Calculated properties

| crystal | symmetry | system | functional | lowest zone-center optical phonon frequency (negative if imaginary) [1/cm] |
|---|---|---|---|---|
| AsSeCl | #156 | pressurized to 3 GPa | LDA | 132.1 |